First-principles data

## m-HfO2(001), clean surface, etch step CF4(g) → CF3 (on 1 Hf and 1 O) + F (on 2 Hf) (CF4 breaking its C-F bond), 1.06 nm² slab cell
transition-state theory on rev-vdW-DF2//r2SCAN+rVV10 results
remark: not checked against measurements; the surface is metastable, as it has a lower form
log10 of the rate of crossing the barrier in s⁻¹ (from the gas at 1 Torr, per free site, 25 °C): -19.4
log10 of the rate of crossing the barrier in s⁻¹ (from the gas at 1 Torr, per free site, 250 °C): -10.2
log10 of the rate of crossing the barrier in s⁻¹ (from the gas at 1 Torr, per free site, 600 °C): -5.1
log10 of the rate constant of crossing the barrier in s⁻¹ (from the adsorbed state, 25 °C): -11.7
log10 of the rate constant of crossing the barrier in s⁻¹ (from the adsorbed state, 250 °C): -1.5

## (2×1)-reconstructed Si(100) surface with each dimer atom capped by a single H, band of the antisymmetric C-H stretch of CH3 bonded to N (the lower in wavenumber of 2 such; 5 modes per cell) at the reacting site after the step Si-H* + HfCp(NMe2)3 → Si-Hf(C5H5)(NMe2)2* + HNMe2, 1.2 nm² per periodic cell
r2SCAN+rVV10 results
remark: not checked against measurements; this method's intensities are noisy on Si and Ge, and weak ones by twofold or more; the product may have lower forms
infrared intensity (per cell, field normal to the surface): 38 km/mol